DFT results

compound & space group & functional & result \\
\hline
cubic Al$_{2}$MnTe$_{4}$ & Fd$\bar{3}$m, cubic & r2SCAN+rVV10 & T$_{CW}$ -142 K \\
tetragonal CoRuSi$_{2}$Sr & I$\bar{4}$m2, tetragonal & r²SCAN & unsigned quadrupole coupling constant (QCC) of Co 13.2 MHz; highest nuclear quadrupole resonance frequency of cobalt 2.82 MHz; V$_{zz}$(Ru) 3.92 ×10²¹ V/m²; EFG asymmetry parameter η at the Ru site 0.00; unsigned quadrupole coupling constant (QCC) of Ru 43.6 MHz; highest nuclear quadrupole resonance frequency of ruthenium 13.1 MHz \\